{"compound": "BaN2", "space_group": "P3121", "system": "wavelength: 633, thickness: 10", "method": "r2SCAN, for the best-conducting or the mean polarisation", "lowest plasmon energy ħω_p (highest-conductivity or averaged polarization) [eV]": 2.52}
{"compound": "YSe₂", "space_group": "P4/nmm", "method": "r2SCAN+rVV10, for the best-conducting or the mean polarisation", "lowest plasmon energy ħω_p (highest-conductivity or averaged polarization) [eV]": 18.04}
{"compound": "KScSe₂", "space_group": "R3̄m", "method": "PBEsol", "high-frequency dielectric constant": 6.73, "lowest zone-centre optical mode frequency [cm-1]": 107, "highest zone-centre vibrational frequency including the LO shift [cm-1]": 290, "static birefringence": 1.42, "ω_min of the polar optical modes [cm-1]": 107}
{"compound": "Nb2BS2", "space_group": "R-3m", "method": "r2SCAN+D3", "E_form [eV per atom]": -0.90}